Simulation summary

[r2SCAN+rVV10] tetragonal HgCd3Te4 (#115), neutral vacancy on the cadmium sublattice, 2f position, fractional coordinates 0.5, 0.5, 0.25, Cd-rich chemical potential: defect formation enthalpy ΔHf = 2.40 eV
[r2SCAN meta-GGA] Ba3Te4O11 (P-1), (01-1) surface, ending in O over O, half a plane of O, Te and Te, from the bulk band edges: electron affinity (EA) = 2.37 eV